Within r2SCAN+rVV10, Zr6Re6AlSi5 [P-62c] is found to have a Wad on Zn(0001) (r²SCAN+rVV10) of 3.60 J m-2 and a wetting ratio Wad/2γ with Zn(0001) (r²SCAN+rVV10) of 3.03.